DFT results

* ordered YOBr0.5I0.5 [P4mm], Se_Br, 1-in-4 replacement: r²SCAN+SOC (remark: doubtful: differences from other cells or methods may come from unequal k-meshes, smearings or other settings) max. atomic spin moment m_s 0.478 Bohr magnetons
* MnTeMoO6, nanosheet: r²SCAN+rVV10 max. atomic spin moment m_s 4.334 Bohr magnetons